First-principles data

According to DD-r²SCAN, a Ti atom occupying a Hf lattice site (Ti_Hf) in ferroelectric orthorhombic HfO2 (net spin 0 μB at charge 0 and 1 μB at charge -1) (remark: such barriers missed their lab check, and real ones can be far lower) has a ΔE_b for electron capture, q = 0 (classical, from potential energy curves along the configuration coordinate) of 0.68 eV, a Marcus electron-capture barrier, q = 0 of 0.67 eV and a ΔE_b for h⁺ capture (Marcus), initial charge state -1 of 1.83 eV.
At the r2SCAN meta-GGA level, an O atom (bonded to 3 In; 2.47 Å from the defect) at an O vacancy holding two H (charge +2; as one H on metal and a hydroxyl; the missing O was bonded to 3 In; nearest metals In at 1.8 Å, In at 2.5 Å, In at 2.7 Å, Zn at 3.3 Å and In at 3.5 Å) in amorphous In-Ga-Zn oxide (In:Ga:Zn = 3:1:1) (remark: such values missed their lab check; a learned potential made the glass) shows a C_Q (e²qQ/h) of ¹⁷O of 4.84 MHz and an asymmetry parameter η of the electric field gradient tensor of 0.54.
According to scalar-relativistic PBE0, a neutral C atom interacting with a neutral O atom in vacuum (lowest electronic state found, classical scattering by the repulsive part of the potential, by centre-of-mass energy) (remark: not checked against measurements) has a momentum-transfer cross section at 100 eV of 1.10 Å², a momentum-transfer cross section at 300 eV of 0.623 Å², a momentum-transfer cross section at 1000 eV of 0.230 Å² and a momentum-transfer cross section at 3000 eV of 0.0758 Å².
At the DFT (PBEsol) level, a single Mo adatom on one layer of pseudomorphic Pt on Ir(111) (remark: not checked against measurements; functionals disagree on its spin; the added element's arrangement is assumed) shows an adatom migration barrier for hopping in the most favorable direction of 0.219 eV.
At the HSE06-D3(BJ)//r²SCAN+rVV10 level, the reaction GeH4(g) → GeH3* + H* (dissociative adsorption) at the two atoms of one dimer (bare Si and bare Si) on clean Si(001)-(2×1) (2.36 nm² cell) (remark: not checked against measurements) shows a ΔE_ads before reaction (negative if bound) of -0.54 eV and a ΔE_rxn from the separated reactants to the product of -2.41 eV.
At the rev-vdW-DF2 level, the CHCO/Co(0001) adsorption system shows a net Bader charge of the adsorbate of -0.89 e, a ΔΦ_ads at an area of 0.85 nm² per adsorbate of -0.03 eV and a highest adsorbate normal-mode frequency (harmonic approximation) of 3001 cm^-1.
According to CCSD(T)//ωB97X-D3(BJ), the gas-phase ion-pair formation e⁻ + EtCHO → CH3CH2CO⁺ + H⁻ + e⁻ (parent molecule: propanal) (remark: not checked against measurements) has a 0 K thermochemical limit for the reaction of 9.81 eV.
At the CCSD(T)//ωB97X-D3(BJ) level, the gas-phase ion-pair formation e⁻ + GaH2(NEt2) → GaH2⁻ + NEt2⁺ (rearranged) + e⁻ (remark: not checked against measurements) shows a 0 K thermochemical limit for the reaction of 7.46 eV.
According to HSE06 ΔSCF on r²SCAN geometries, a Zn atom (neighbours O at 1.95, 2.01, 2.04 and 2.47 Å; H at 1.70 Å; nearest metal Zn at 3.01 Å; 1.7 Å from the defect) at an O vacancy holding one H (charge +1; as H on metal; the missing O was bonded to 2 In and 2 Zn; nearest metals Zn at 1.7 Å, Zn at 2.0 Å, In at 2.1 Å, In at 3.0 Å and In at 3.5 Å) in amorphous InGaZnO4 (cooled at 270 K/ps) (remark: not checked against measurements; a learned potential made the glass; without the cell's charged background, about 0.2 eV higher per unit of positive charge) has a Zn 2p core-level shift (CLS) from the mean Zn binding energy in the pristine film of 0.55 eV.
At the LAK on r²SCAN geometries level, an O atom (neighbours In at 2.07 Å (which has 5 O), In at 2.12 Å (6 O), In at 2.23 Å (5 O), In at 2.28 Å (5 O); 2.43 Å from the defect) at an O vacancy (charge +2; the missing O was bonded to 3 In; nearest metals In at 2.1 Å, In at 2.4 Å, In at 2.5 Å, Ga at 3.1 Å and Zn at 3.5 Å) in amorphous indium gallium zinc oxide with an atomic ratio of In:Ga:Zn = 5:1:3 (remark: such values missed their lab check; a learned potential made the glass; the sign means little, as η is near 1) shows a C_Q (e²qQ/h) of ¹⁷O of 1.65 MHz and an asymmetry parameter η of the electric field gradient tensor of 0.64.
According to transition-state theory with Eckart tunneling on r²SCAN-D4//ωB97X-D3(BJ), the gas-phase abstraction Ir(MeCp)(chd) + NH2 → Ir(cyclo[CH2CHCHCHCHCH])(MeCp) + NH3 (chd: 1,3-cyclohexadiene) (remark: not checked against measurements) has a log₁₀ of the second-order rate constant (cm³ molecule⁻¹ s⁻¹) in the infinite-pressure limit at 100 °C of -13.1, a log₁₀ of the second-order rate constant (cm³ molecule⁻¹ s⁻¹) in the infinite-pressure limit at 200 °C of -13.2, a log₁₀ of the second-order rate constant (cm³ molecule⁻¹ s⁻¹) in the infinite-pressure limit at 300 °C of -13.2 and a log₁₀ of the second-order rate constant (cm³ molecule⁻¹ s⁻¹) in the infinite-pressure limit at 400 °C of -13.2.
According to ωB97M-V//ωB97X-D3(BJ), the gas-phase ion-pair formation e⁻ + Co(CO)(NO)(CNMe) → Co(CO)(NO)⁺ + CNMe⁻ (as loosely held pieces) + e⁻ (CNMe: methyl isocyanide) (remark: not checked against measurements; spin-contaminated) has a 0 K thermochemical limit for the reaction of 8.89 eV.
According to r2SCAN meta-GGA, an O atom (bonded to 1 Ga and 2 Zn; 2.81 Å from the defect) at an O vacancy (charge +2; the missing O was bonded to 2 Ga and 2 Zn; nearest metals Zn at 1.6 Å, Zn at 2.1 Å, Ga at 2.4 Å, Ga at 2.9 Å and Zn at 3.1 Å) in a-GaZnO (Ga:Zn = 1:2) (remark: such values missed their lab check; a learned potential made the glass; includes a lasting rearrangement of the glass) has a C_Q (e²qQ/h) of ¹⁷O of 3.59 MHz and an asymmetry parameter η of the electric field gradient tensor of 0.55.
According to HSE06 on r²SCAN geometries, an O atom (bonded to 1 In and 2 Zn; 3.82 Å from the defect) at interstitial H (charge +1; as a hydroxyl; nearest metals Zn at 2.4 Å, Zn at 2.6 Å, Zn at 2.6 Å, Zn at 2.6 Å and Zn at 2.7 Å) in a-InZnO (In:Zn = 1:2) (remark: such values missed their lab check; a learned potential made the glass; the structure isn't a minimum in HSE06) has a C_Q (e²qQ/h) of ¹⁷O of 3.15 MHz.
According to RPBE//rev-vdW-DF2, the reaction dmap* → CH3N(CH3)CHCH(CH3)O* + H* on Ni/Si-terminated NiSi(111) (dmap: 1-dimethylamino-2-propoxide) has a barrier height from the adsorbed reactant to the transition state of 1.55 eV.
According to optB88-vdW//rev-vdW-DF2, Mo(C6H6)2(g) + 9 CH3OH(g) → Mo(s) + 9 CO(g) + 12 CH4(g) (remark: this method missed its lab check, putting depositions too far uphill) has a ZPE-uncorrected reaction energy (electronic energies only) of -0.82 eV, a reaction Gibbs energy at 200 °C with all gaseous species at partial pressures of 1 bar of -9.50 eV, a reaction Gibbs energy at 300 °C with all gaseous species at partial pressures of 1 bar of -11.06 eV and a reaction Gibbs energy at 400 °C with all gaseous species at partial pressures of 1 bar of -12.59 eV.